{"formula": "abstraction reaction YCl3 + CH3 → YCl2 + CH3Cl in the gas phase", "xc": "ωB97X-D3(BJ)", "Hirshfeld partial charge on the Y atom of the first product [e]": 0.60, "C–Cl internuclear separation for the new bond in the second-listed product [Å]": 1.77, "Mayer bond order between the newly bonded C and Cl atoms in the second product": 0.97, "Hirshfeld atomic charge of C in the second reaction product [e]": -0.08}